DFT results

transition-state theory on r2SCAN+rVV10 gives tetrakis(dimethylamido)hafnium adsorbed on a full inhibitor layer of tris(dimethylamino)(methyl)silane (bound by SiMe(NMe2)3 + H* → SiC5H15N2* + C2H7N; 1.4 per nm²) on OH-terminated amorphous SiO$_2$ (4.1 OH nm⁻²) (surface cell area 1.45 nm², p = 10 Pa) (remark: not checked against measurements; one patch of a glass that a learned potential made; the slab has a lower form; with estimated vibrations) a log10 of the equilibrium fractional coverage of the molecular (non-dissociated) precursor state at 250 °C, ignoring its reactions of -7.0.
transition-state theory on r2SCAN+rVV10 predicts that dicarbonyl(cyclopentadienyl)(ethyl)ruthenium adsorbed on a full inhibitor layer of acetic acid (bound by AcOH + NH2* → C2H3O2* + NH3; 4.3 per nm²) on NH$_2$/NH-terminated amorphous Si$_3$N$_4$ (4.3 NH$_2$/nm², 4.3 NH/nm²) (surface cell area 1.16 nm², p = 10 Pa) (remark: not checked against measurements; one patch of a glass that a learned potential made; the slab has a lower form; with estimated vibrations) has a log10 of the equilibrium fractional coverage of the molecular (non-dissociated) precursor state at 250 °C, ignoring its reactions of -6.8.